{"formula": "ZnThSe3", "sg": "Cmcm", "xc": "r2SCAN", "K0 [GPa]": 74}
{"formula": "Ag3ScI6", "sg": "P31m", "xc": "r2SCAN", "K0 [GPa]": 8}